Simulation summary

Na2BeCl4 (Pnma); r2SCAN0; magnetic moment per atom: 0.00 μ_B/atom
NiVO(PO4) (C2/c); r2SCAN+U; highest magnetic moment on any atom: 1.72 μ_B; net magnetization: 0.53 T; magnetic energy difference ΔE = E_other − EFM (lowest-energy other order): 3 meV per magnetic atom
Hf2TaN3 (P63/mmc); r²SCAN; ΔHf: -1.63 eV/atom
tetragonal Cs₂RbCuO₂ (P4₂/mnm, No. 136); r2SCAN+rVV10; calculated bandgap: 1.72 eV
rhombohedral Ti₄H₅ (R3̄m, No. 166); r²SCAN; density: 4.01 g cm⁻³; energy above the convex hull of competing phases: 35 meV per atom; energy of cohesion: 3.81 eV/atom; Fermi-level density of states: 0.67 per eV per atom
orthorhombic EuZrSe₃ (Pnma, No. 62); r2SCAN+U, with Eu²⁺ and U = 5 eV; r2SCAN+U bandgap with 4f electrons treated as valence: 0.21 eV
rhombohedral Ti₅InC₄ (R3m, No. 160); r²SCAN; density: 5.46 g cm⁻³; energy above the convex hull of competing phases: 130 meV per atom; energy of cohesion: 6.42 eV/atom; Fermi-level density of states: 0.55 per eV per atom
orthorhombic SiO₂ (Fdd2, No. 43); PBE; density: 2.42 g cm⁻³; energy above the convex hull of competing phases: 17 meV per atom; energy of cohesion: 6.37 eV/atom [observed: SiO2 (amorphous, fused quartz): density = 2.2 g/cm³ (298 K); SiO2 (phase not stated): cohesive energy = 1864.9 kJ/mol (298 K)]
BaFe2O4 (Ama2), element: Fe; r2SCAN, contact part; Fermi contact field at the iron nucleus: 28.4 T
tetragonal AgLaS (P4/nmm, No. 129); r²SCAN; volume per atom: 24.4 Å^3/atom
rhombohedral MgHfO₃ (R3̄, No. 148); r2SCAN0; ΔHf: -3.46 eV/atom
tetragonal Sr₂Be₂RuO₇ (P4̄2₁m, No. 113); r²SCAN; volume per atom: 12.9 Å^3/atom
NpCoGa7 (P4mm); r²SCAN; density: 8.01 g cm⁻³; energy above the convex hull of competing phases: 96 meV per atom; energy of cohesion: 3.43 eV/atom; Fermi-level density of states: 0.42 per eV per atom
K2LiAlSb2 (P-4m2); PBE; ΔHf: -0.50 eV/atom
orthorhombic Zn₄N₂IBr (Pmc2₁, No. 26); PBE; volume per atom: 19.6 Å^3/atom
hexagonal RbGd₂AsS₂ (P6₃/mmc, No. 194); PBE; magnetic moment per atom: 0.00 μ_B/atom
tetragonal AuUSe (P4/nmm, No. 129); PBE; volume per atom: 22.9 Å^3/atom
rhombohedral TlBiCdTe₃ (R3m, No. 160); HSE06; calculated bandgap: 0.98 eV
tetragonal K₂LiYBi₂ (P4̄m2, No. 115); PBEsol's harmonic phonons; band-gap ZPR (fixed lattice): -83 meV; band gap renormalization at room temperature (fixed lattice): -199 meV
tetragonal AuCdAl (P4/nmm, No. 129); r²SCAN; magnetic moment per atom: 0.00 μ_B/atom
tetragonal CoZnAl₂ (P4₂/mnm, No. 136); PBE; ΔHf: -0.33 eV/atom
hexagonal Ta₄Ge₂B₃ (P6₃/mcm, No. 193); r²SCAN; ΔHf: 0.10 eV/atom
monoclinic LiPtAu₂O₄ (C2/m, No. 12); r²SCAN; ΔHf: -0.70 eV/atom
monoclinic BaMgP₂S₆ (P2₁, No. 4); PBE; volume per atom: 24.6 Å^3/atom